{"formula": "SnO2", "sg": "P42/mnm", "case": "rutile-type structure, in tension along [100], other stresses relaxed", "xc": "DFT (r2SCAN)", "remark": "not checked against measurements; in r2SCAN an instability sets in before the peak", "engineering strain at the peak of the tensile stress–strain curve [%]": 27.5}
{"formula": "TiSi2", "sg": "Cmcm", "case": "C49 structure, axes a < c < b, in tension along [010], other stresses relaxed", "xc": "RPBE", "remark": "not checked against measurements", "engineering strain at the peak of the tensile stress–strain curve [%]": 23.6}
{"formula": "VAl3", "sg": "I4/mmm", "case": "D022 structure, [001] tensile loading, all other stress components relaxed to zero", "xc": "DFT (r2SCAN)", "remark": "not checked against measurements; run without spin, though a magnetic state lies lower at the highest stress; in r2SCAN an instability sets in before the peak", "engineering strain at the peak of the tensile stress–strain curve [%]": 25}